Simulation summary

Ag2TiF6 (space group P42/mnm), electrons by r2SCAN + SOC (remark: The electrons are so heavy that they may hop rather than move in bands, which the calculation assumes) → (PF/τ)_max (300 K) 5.0 ×10¹⁰ W/(m K² s), (PF/τ)_max (600 K) 5.4 ×10¹⁰ W/(m K² s), (PF/τ)_max (900 K) 4.5 ×10¹⁰ W/(m K² s)
In2Se3 (space group Imm2), electron transport by r2SCAN + SOC (remark: The undoped crystal's own electrons and holes change the coefficient by 10 μV/K or more up to 10¹⁸ per cm³ at 900 K, and the second set's often at heavier doping and lower temperature too. Those values hang on the gap, and on giving electrons and holes the same relaxation time. r2SCAN usually makes a gap too narrow. HSE06 gives these bands a gap of 1.14 eV) → thermopower S with 1e+18 carriers/cm³ at 900 K -324 μV/K, thermopower S with 1e+19 carriers/cm³ at 900 K -207 μV/K, thermopower S with 1e+20 carriers/cm³ at 900 K -78 μV/K
Sr2NH (space group R-3m) by r²SCAN → c_v at 298 K 0.425 kJ/(kg K)
Ba2Zn2O2TeSe (space group P3m1) by r²SCAN → nearest-neighbour Zn–O distance 1.89 Å, nearest-neighbour Ba–O distance 2.56 Å, nearest-neighbour Zn–Se distance 2.59 Å, nearest-neighbour Zn–Te distance 2.67 Å
LiSrBO3 (space group P21/c) by r²SCAN → electron polaron coupling constant α 2.85, stabilisation energy of the electron polaron 174 meV, electron polaron mass 1.0 m_e, Fröhlich polaron coupling constant for holes 7.63, mean energy of the longitudinal polar phonons 59 meV
Cu2MoSe4 (space group I-42m), at 600 K by r2SCAN+rVV10 → frequency at which the normalised accumulated lattice thermal conductivity for 100 nm crystallites reaches 50% 48 cm^-1, frequency at which the normalised accumulated lattice thermal conductivity for 100 nm crystallites reaches 90% 99 cm^-1
SrCaMgSi2O7 (space group P21) by r²SCAN → r.m.s. amplitude of vibration of magnesium parallel to the a axis at 298 K 0.089 Å, rms displacement u_rms of Mg along [010] at T = 298 K 0.078 Å, Mg c-axis RMS displacement at 298 K 0.078 Å, r.m.s. amplitude of vibration of silicon parallel to the a axis at 298 K 0.072 Å, rms displacement u_rms of Si along [010] at T = 298 K 0.078 Å, Si c-axis RMS displacement at 298 K 0.075 Å
Hf2SnC MAX phase by r²SCAN → mean Hf on-site force constant 237 N/m, mean Sn on-site force constant 110 N/m, mean C on-site force constant 226 N/m